Simulation summary

magnesium aluminate spinel, niobium dopant on an aluminum site by r²SCAN (remark: the spin is unsure) → local magnetic moment on the Nb atom in charge state -1, within its PAW sphere 2.06 Bohr magnetons